2H-AlN, Ca(Al)–Zn(Al), charge 0, spin 1, about C1 symmetry, nucleus: Al with 4 N at 1.86 to 1.89 Å, 3.99 Å from the atom with the most spin by PBEsol on HSE06 geometries (remark: the isotropic part lacks core polarization) → isotropic component of the aluminum-27 hyperfine interaction -9.85 MHz, axial part b of the aluminum-27 hyperfine interaction (A∥ = A_iso + 2b) 0.41 MHz